Simulation summary

| crystal | symmetry | functional | remark | calculated band gap [eV] | experiment |
|---|---|---|---|---|---|
| CuNi2S4 | No. 65 | HSE06 | - | 0.00 | - |
| SmSbO4 | No. 14 | HSE06 | 4f levels left out | 4.24 | - |
| IrI4 | No. 12 | HSE06 | - | 2.16 | - |
| MgTe | P63/m | HSE06 | - | 3.49 | MgTe (phase not stated): band gap 3.49 eV |
| C10H9BrRu | P21/m | HSE06 | - | 5.12 | - |
| Rb3ScS3 | No. 12 | HSE06 | - | 3.61 | - |
| Ni2CrS4 | No. 74 | r2SCAN | - | 0.00 | - |
| Li4CrPaO6 | C2 | HSE06 | - | 4.69 | - |
| spinel Co3O4 | - | r2SCAN+U | - | 2.38 | - |
| NiRu2Ir3 | No. 11 | r2SCAN | - | 0.00 | - |
| C15H18O2 | No. 2 | HSE06 | - | 3.52 | - |
| C3H16F7N | No. 173 | HSE06 | - | 9.47 | - |
| KSrMn2Br8 | No. 147 | HSE06 | - | 0.00 | - |
| β-AgVO3 | Cm | HSE06 | - | 2.85 | - |
| RbCdZrF7 | No. 63 | HSE06 | - | 7.54 | - |
| CaHf8S16 | No. 164 | r2SCAN+rVV10 | - | 0.00 | - |
| Y4CoCu3 | No. 123 | r2SCAN | - | 0.00 | - |
| KYZnTe3 | No. 63 | HSE06 | - | 2.07 | - |
| LiHg2Br5 | No. 1 | HSE06 | - | 3.07 | - |
| SmBiO3 | No. 12 | HSE06 | 4f levels left out | 3.41 | - |
| V4CuAuC2 | No. 187 | r2SCAN | - | 0.00 | - |
| CuP2O6 | C2/c | HSE06 | - | 3.88 | - |
| PtF6 | Pnma | HSE06 | - | 1.02 | - |
| Ni5Cr(PO4)6 | No. 146 | HSE06 | - | 0.63 | - |
| Rb2HCl | No. 166 | HSE06 | - | 4.52 | - |
| Na11Zn2O8 | No. 25 | HSE06 | - | 0.48 | - |
| AcOBr | No. 129 | GW (G₀W₀@r2SCAN) | - | 6.39 | - |
| YNi4Au3O12 | No. 204 | HSE06 | - | 0.00 | - |
| NaLiCu2F8 | I422 | r2SCAN | - | 1.67 | - |
| Ni5Zn2Ge | No. 139 | r2SCAN | - | 0.00 | - |
| CsKFeBr4 | No. 2 | HSE06 | - | 3.56 | - |
| 10H-SiC | No. 156 | HSE06 | - | 2.90 | SiC (4H, P63mc): band gap 3.3 eV |